Computed values

compound & case & theory & remark & ¹⁷O quadrupole coupling C_Q (eQV_zz/h) [MHz] \\
\hline
amorphous In-Ga-Zn-O (In:Ga:Zn = 1:2:1) & O atom (bonded to 2 Ga and 1 Zn; 3.72 Å from the defect) at an O vacancy holding two H (charge +2; as one H on metal and a hydroxyl; the missing O was bonded to 2 In, 1 Ga and 1 Zn; nearest metals Zn at 2.0 Å, Ga at 2.1 Å, In at 2.5 Å, In at 2.9 Å and Ga at 3.2 Å) & LAK on r2SCAN geometries & such values missed their lab check; a learned potential made the glass & 5.09 \\